{"formula": "Ba-doped tetragonal (P42/nmc) Hf0.5Zr0.5O2 with Ba on 6.25% of cation sites and compensating vacancies on 3.12% of O sites", "case": "clamped to the polar phase's (111) plane at +2% biaxial strain, in its own lowest orientation, one quasi-random Hf15Zr15Ba2O62 cell", "xc": "r²SCAN+rVV10", "remark": "not checked against measurements; the tetragonal cell is distorted, and is tetragonal only on average", "pseudocubic lattice parameter, shortest axis [Å]": 5.146, "intermediate pseudocubic lattice parameter [Å]": 5.185, "maximum pseudocubic lattice parameter [Å]": 5.247}
{"formula": "ZrO2:Mg (3.12 cat%) in the monoclinic P21/c phase with compensating V_O on 1.56% of sites", "case": "clamped to the polar phase's (001) plane at -2% biaxial strain, in its own lowest orientation, one quasi-random Zr31MgO63 cell", "xc": "PBEsol", "remark": "not checked against measurements", "pseudocubic lattice parameter, shortest axis [Å]": 4.948, "intermediate pseudocubic lattice parameter [Å]": 5.143, "maximum pseudocubic lattice parameter [Å]": 5.377}
{"formula": "ZrO2 in the monoclinic P21/c structure with 1.56% O-site vacancies, uncompensated", "case": "clamped to the polar phase's (001) plane at +2% biaxial strain, in its own lowest orientation, Zr32O63 cell", "xc": "r2SCAN", "remark": "not checked against measurements", "pseudocubic lattice parameter, shortest axis [Å]": 5.168, "intermediate pseudocubic lattice parameter [Å]": 5.174, "maximum pseudocubic lattice parameter [Å]": 5.390}
{"formula": "Ga-doped antipolar orthorhombic Pbca Hf0.5Zr0.5O2 with 6.25% Ga on the cation sites and 1.56% charge-compensating O vacancies on the O sites", "case": "clamped to the polar phase's (001) plane at 0% biaxial strain, in its own lowest orientation, one quasi-random Hf15Zr15Ga2O63 cell", "xc": "LDA", "remark": "not checked against measurements", "pseudocubic lattice parameter, shortest axis [Å]": 4.965, "intermediate pseudocubic lattice parameter [Å]": 4.986, "maximum pseudocubic lattice parameter [Å]": 5.185}